Calculated properties

Formula, Case, Theory, Remark, Result
gaseous IrO2H2⁻, "triplet, anion of: dihydridodioxoiridium", ωB97X-D3(BJ), a ground state's spin is unsure, zero-point energy 0.535 eV; lowest harmonic wavenumber 185 cm-1; highest harmonic wavenumber 2262 cm-1
gaseous MgHEt, name: ethylhydridomagnesium, ωB97X-D3(BJ), -, zero-point energy 1.874 eV
gaseous MoH⁺, "quintet, cation of: molybdenum monohydride", ωB97X-D3(BJ), -, zero-point energy 0.123 eV; harmonic wavenumber 1991 cm-1
gaseous TiBr⁺, "triplet, cation of: titanium monobromide", ωB97X-D3(BJ), -, zero-point energy 0.024 eV; harmonic wavenumber 382 cm-1